Computed values

Ga16Co7Zr (space group I4/mmm) by DFT (r2SCAN) → formation energy from the elements -0.16 eV/atom
Bi2HgTa5 (space group P4/mmm) by DFT (r2SCAN) → formation energy from the elements 0.02 eV/atom
Cd8Ni9Mn4 (space group P4/m) by DFT (r2SCAN) → formation energy from the elements -0.02 eV/atom
ZrLaGe2 (space group P2_1/m) by r2SCAN+rVV10 → formation energy from the elements -0.87 eV/atom
Mg8V15O29(BO3) (space group P1) by r2SCAN+U → formation energy from the elements -2.67 eV/atom
AlMn2CuO6 (space group Ibca) by r2SCAN+U → formation energy from the elements -2.03 eV/atom
Zn9Mg34Nd3Ca9Li3 (space group R3m) by DFT (r2SCAN) → formation energy from the elements -0.14 eV/atom
AlMg2Ge2P5 (space group P2_1) by DFT (r2SCAN) → formation energy from the elements -0.46 eV/atom
TaGaYBaN3 (space group Cmcm) by DFT (r2SCAN) → formation energy from the elements -1.33 eV/atom
Zr15Pd2Mg31O64 (space group P1) by DFT (r2SCAN) → formation energy from the elements -3.08 eV/atom
Lu3Ba4NaH6O6 (space group P2_1/c) by HSEsol → formation energy from the elements -2.06 eV/atom
Co3Ir (space group P-1) by DFT (r2SCAN) → formation energy from the elements 0.04 eV/atom
V5Cr2Al5O18 (space group P-1) by r2SCANh → formation energy from the elements -2.97 eV/atom
IrNiGe3 (space group Pnma) by DFT (r2SCAN) → formation energy from the elements -0.22 eV/atom
Th2Mg14Bi2O21 (space group C2/m) by r2SCAN+U → formation energy from the elements -2.97 eV/atom
BiKTe2 (space group Fd-3m) by r2SCAN+rVV10 → formation energy from the elements -0.71 eV/atom